DFT results

EV93 gives MgHgTe2 (I-42d, tetragonal) (pressure: 1 GPa) a mean electronic relative permittivity of 7.643 and a long-wavelength refractive index (mean over directions) of 2.765. DFT-r2SCAN gives K2Sn2Se5S (P1, triclinic) a mean electronic relative permittivity of 5.621 and a long-wavelength refractive index (mean over directions) of 2.371. DFT-r2SCAN predicts that HfSn5Se12 (C2, monoclinic) has a mean electronic relative permittivity of 5.500 and a long-wavelength refractive index (mean over directions) of 2.345. DFT-r2SCAN gives rock-salt PbTe (Fm-3m, cubic) (uniaxial [111] strain of +1.2%) (remark: doubtful) a mean electronic relative permittivity of 22.61 and a long-wavelength refractive index (mean over directions) of 4.755. Experiment gives unstrained PbTe (Fm-3m) an electronic permittivity of 33 (300 K) and a refractive index of 5.7 (infrared). DFT-PBEsol gives MgCdZn2Te2S2 (P2, monoclinic) (remark: doubtful) a mean electronic relative permittivity of 7.088 and a long-wavelength refractive index (mean over directions) of 2.662. DFT-PBEsol predicts that CsAg2Cl2I (P2_1/m, monoclinic) has a mean electronic relative permittivity of 3.690 and a long-wavelength refractive index (mean over directions) of 1.921. DFT-PBEsol predicts that BaTiF6 (R-3m, rhombohedral) (uniaxial [11-20] strain of -1.2%) has a mean electronic relative permittivity of 2.703 and a long-wavelength refractive index (mean over directions) of 1.644. r2SCAN+D3(BJ)-ATM predicts that Cs3RbLi2P2 (Pm, monoclinic) (uniaxial [100] strain of +1.5%) has a mean electronic relative permittivity of 5.451 and a long-wavelength refractive index (mean over directions) of 2.335.